First-principles data

Compound, Space group, Case, Method, Remark, A_iso(⁶⁹Ga) [MHz], ⁶⁹Ga anisotropic hyperfine parameter b (A∥ = a + 2b) [MHz]
wurtzite GaN, P63mc, "Be on Ga's site, charge 0, spin 1/2, about C3v symmetry, nucleus: Ga with 4 N at 1.94 to 1.95 Å, 4.37 Å from the atom with the most spin, mean of 6 alike", r2SCAN on HSE06 geometries, the isotropic part lacks core polarization; in a test radical the isotropic part was over 25% off the all-electron value, -8.73, 0.85